{"formula": "monoclinic hafnia", "case": "Sc–W complex (Sc_{Hf}–W_{Hf}), charge +2, spin 1/2, about C1 symmetry, nucleus: Hf with 7 O at 2.03 to 2.20 Å, 2.14 Å from the atom with the most spin", "xc": "DFT-HSE06", "net spin on the atom (in its Voronoi cell) [electrons]": -0.014, "net s spin on the atom (in its PAW sphere) [electrons]": -0.001, "net p spin on the atom (in its PAW sphere) [electrons]": -0.001, "net d spin on the atom (in its PAW sphere) [electrons]": -0.014}
{"formula": "4H-silicon carbide", "case": "Se dopant on a C site (Se_{C}), 4H polytype, charge +1, spin 1/2, on the hexagonal site of C, about Cs symmetry, nucleus: Si with 3 C at 1.84 Å and 1 Se at 2.35 Å, with the most spin", "xc": "PBEsol on HSE06 geometries", "net spin on the atom (in its Voronoi cell) [electrons]": 0.197}